DFT results

Q: What does r²SCAN give for cubic YB6 (space group Pm-3m) (in the LaB6 lattice)?
A: The mean density of states in a window of roughly ±0.2 eV centred on EF is 0.122 states/eV per atom.